Compound, Space group, Functional, Magnetization M [μ_B/atom], experiment
thorite (thorium orthosilicate), -, DFT (PBE), 0.00, -
cobalt manganite (CoMn2O4), Imma, r2SCAN+U+rVV10, 0.71, CoMn2O4 (spinel): saturation moment per atom 0.014 μB (4 K)
FeNi2Cl6, P42/mnm, r2SCAN+U, 0.00, -
cesium tetrafluoroaluminate (CsAlF4), P-62m, DFT (r2SCAN), 0.00, -
Bi2TlO4Br, P4/mmm, r2SCANh, 0.00, -
TaCo3, R-3m, DFT (r2SCAN), 0.47, -
AgIF6, Fm-3m, hybrid DFT (HSE06), 0.00, -
RbRuO3, R-3, DFT (r2SCAN), 0.60, -
LiRbTeO3, R3, DFT (PBE), 0.00, -
TiCoCl5, C2/m, r2SCAN+U, 0.00, -
TlCdLa, P63mc, DFT (PBE), 0.00, -
CsPdF3, R-3m, hybrid DFT (HSE06), 0.20, -